We ran ωB97M-V//r²SCAN+rVV10 on the reaction SiH4(g) → SiH3* + H* (dissociative adsorption) at two atoms of one trimer (bare As and bare As) on clean (111)B surface of GaAs with 2×2 reconstruction (A = 1.66 nm² per surface cell) (remark: not checked against measurements) and found that its adsorption energy of the reactant before it reacts (negative values mean binding) is -0.31 eV.

When the reaction O-H* + SiH(NMe2)3 → O-SiH(NMe2)2* + HNMe2 (first ligand exchange) on hydroxylated α-Al$_2$O$_3$(0001) with 5.1 terminal OH and 5.1 bridging OH per nm² (A = 1.37 nm² per surface cell) is calculated with HSE06-D3(BJ)//r²SCAN+rVV10 (remark: not checked against measurements), the adsorption energy of the reactant before it reacts (negative values mean binding) is -1.09 eV, the ΔE$_{rxn}$ from the separated reactants to the separated products is -1.23 eV, the reaction energy from separated reactants to separated products, best site found is -1.34 eV, the energy of reaction from isolated reactants to adsorbed products, before any product desorbs is -1.62 eV and the desorption energy E$_{des}$ (gaseous product) is 0.39 eV.

When the reaction O-H* + TiCp2Me2 → O-Ti(C5H5)2Me* + CH4 (first ligand exchange) on anatase TiO$_2$(001) surface hydroxylated with 4.7 singly coordinated (terminal) OH per nm² (A = 1.28 nm² per surface cell) is calculated with rev-vdW-DF2//r²SCAN+rVV10 (remark: not checked against measurements), the adsorption energy of the reactant before it reacts (negative values mean binding) is -0.63 eV, the ΔE$_{rxn}$ from the separated reactants to the separated products is -2.24 eV, the energy of reaction from isolated reactants to adsorbed products, before any product desorbs is -2.42 eV and the desorption energy E$_{des}$ (gaseous product) is 0.18 eV.

When the reaction O-Zr(NMe2)3* + H2S → O-Zr(NMe2)2(SH)* + HNMe2 (co-reactant's ligand exchange; following O-H* + Zr(NMe2)4 → O-Zr(NMe2)3* + HNMe2; the grafted Zr is bonded to one O and one OH of the surface) on α-cristobalite SiO2(101) with 4.9 single silanols per nm² (1.63 nm² cell) is calculated with HSE06-D3(BJ)//r²SCAN+rVV10 (remark: not checked against measurements; the starting surface has a lower form), the ΔE$_{ads}$ of the pre-reaction complex (negative when bound) is -0.52 eV, the ΔE$_{rxn}$ (separated reactants → separated products) is -0.19 eV, the overall reaction energy at the most favourable site found (isolated reactants → isolated products) is -0.57 eV, the E(adsorbed products before desorption) − E(separated reactants) is -1.11 eV and the desorption energy of the gaseous byproduct is 0.92 eV.

When the reaction SiH3Cl(g) → SiH2Cl* + H* (dissociative adsorption) at two top atoms that face each other across a trough (bare Si and bare Si) on otherwise H-saturated Si(110) (A = 1.25 nm² per surface cell) is calculated with RPBE//r²SCAN+rVV10 (remark: not checked against measurements), the adsorption energy of the reactant before it reacts (negative values mean binding) is 0.13 eV and the reaction energy ΔE, separated reactants → product is -1.82 eV.

We ran RPBE//r²SCAN+rVV10 on the reaction Ge-H* + Hf(NEtMe)4 → Ge-NEtMe* + HfH(NEtMe)3 (ligand's swap with surface hydrogen) on germanium (100)-(2×1) surface, dimer dangling bonds each saturated by one H (A = 1.28 nm² per surface cell) (remark: not checked against measurements) and found that its adsorption energy of the reactant before it reacts (negative values mean binding) is 0.65 eV, its ΔE$_{rxn}$ from the separated reactants to the separated products is 1.04 eV, its energy of reaction from isolated reactants to adsorbed products, before any product desorbs is 2.30 eV and its desorption energy E$_{des}$ (gaseous product) is -1.27 eV.

We ran HSE06-D3(BJ)//r²SCAN+rVV10 on the reaction N2H4(g) + Cl* → N2H3* + HCl(g) (exchange with a surface group; the molecule's H atom bonds to the surface group's Cl atom, and the rest of the molecule stays on the surface) at a surface Ga atom on otherwise H-covered GaN(0001) (H on three top atoms in four, a neighbouring Ga bears H, 1.05 nm² cell) (remark: not checked against measurements) and found that its adsorption energy of the reactant before it reacts (negative values mean binding) is -2.48 eV and its ΔE$_{rxn}$ from the separated reactants to the separated products is -0.12 eV.

We ran HSE06-D3(BJ)//r²SCAN+rVV10 on the etch step *Ga + *OH + HBr(g) → *Ga-Br + H2O(g) (HBr turning OH into H2O; once the site has reacted with 1 HBr) on pristine (010) facet of β-phase Ga$_2$O$_3$ (simulation cell of 1.37 nm²) (remark: not checked against measurements; the surface is metastable, as it has a lower form) and found that its ΔE$_{ads}$ prior to reaction (< 0 when bound) is -0.71 eV, its ΔE (separated reactants → separated products) is -0.25 eV and its ΔE$_{rxn}$ from isolated reactants to adsorbed products (before desorption) is -1.50 eV.